DFT results

Within HSE06, Cs$_2$RbVCl$_6$ [Fm$\bar{3}$m, No. 225] is found to have a sizes of the largest moments within atomic spheres (V) of 1.75 μB.